## cyclo-C(CH2CH3)CH2CH2CH2CH_ads at the Mo(110) surface
rev-vdW-DF2 results
ΔZPVE on adsorption: -0.11 eV
Bader net charge Q_ads: -0.75 e
work function shift on adsorption at 1 adsorbate per 1.12 nm²: -0.92 eV
top harmonic vibrational frequency of the adsorbed species: 3010 1/cm

## CH3NCO on Ru(10-11)
rev-vdW-DF2 results
ΔZPVE on adsorption: 0 eV
Bader net charge Q_ads: -0.68 e
work function shift on adsorption at 1 adsorbate per 0.93 nm²: -0.07 eV
top harmonic vibrational frequency of the adsorbed species: 3045 1/cm

## PF3 adsorbate on the silicon-terminated (112) face of tetragonal-phase MoSi2
rev-vdW-DF2 results
ΔZPVE on adsorption: 0.05 eV
Bader net charge Q_ads: -0.28 e
work function shift on adsorption at 1 adsorbate per 1.24 nm²: 0.20 eV
top harmonic vibrational frequency of the adsorbed species: 802 1/cm

## SiI2 on Co/Si-terminated CoSi2(110)
rev-vdW-DF2 results
remark: an adsorbate has partly split
ΔZPVE on adsorption: 0.02 eV
Bader net charge Q_ads: -0.24 e
work function shift on adsorption at 1 adsorbate per 1.21 nm²: 0.00 eV
top harmonic vibrational frequency of the adsorbed species: 267 1/cm

## CH2CHNH2 adsorbed on Ni/Si-terminated NiSi(010) (axes b < a < c)
rev-vdW-DF2 results
ΔZPVE on adsorption: 0.1 eV
Bader net charge Q_ads: -1.14 e
work function shift on adsorption at 1 adsorbate per 1.16 nm²: -0.73 eV
top harmonic vibrational frequency of the adsorbed species: 3338 1/cm

## cyclo-C(CH2CH3)CH2CH2CH2CH_ads at the Ir(111) surface
rev-vdW-DF2 results
ΔZPVE on adsorption: -0.06 eV
Bader net charge Q_ads: -0.06 e
work function shift on adsorption at 1 adsorbate per 1.03 nm²: -1.05 eV
top harmonic vibrational frequency of the adsorbed species: 3012 1/cm

## Rh(CH2CHCH2)(CO)2 adsorbed on Si-terminated MnP-type RhSi(011) (axes b < a < c)
rev-vdW-DF2 results
ΔZPVE on adsorption: 0.03 eV
Bader net charge Q_ads: -1.13 e
work function shift on adsorption at 1 adsorbate per 1.58 nm²: 0.00 eV
top harmonic vibrational frequency of the adsorbed species: 3142 1/cm

## cyclo[CH(SiH3)CHCHCHCH] adsorbed on Si-terminated C54-TiSi2(111)
rev-vdW-DF2 results
remark: some starts fell apart, so it may be short-lived
ΔZPVE on adsorption: -0.01 eV
Bader net charge Q_ads: -0.13 e
work function shift on adsorption at 1 adsorbate per 1.36 nm²: -0.35 eV
top harmonic vibrational frequency of the adsorbed species: 3132 1/cm

## Co(CH2CHCH2)(CO)3 on Co(0001)
rev-vdW-DF2 results
ΔZPVE on adsorption: -0.1 eV
Bader net charge Q_ads: -1.16 e
work function shift on adsorption at 1 adsorbate per 1.33 nm²: -0.26 eV
top harmonic vibrational frequency of the adsorbed species: 3110 1/cm

## cyclo[CH2CH2CH2CH2CH2CH2] adsorbed on Al-terminated γ-TiAl(110)
rev-vdW-DF2 results
ΔZPVE on adsorption: 0 eV
Bader net charge Q_ads: -0.09 e
work function shift on adsorption at 1 adsorbate per 1.37 nm²: -0.10 eV
top harmonic vibrational frequency of the adsorbed species: 2955 1/cm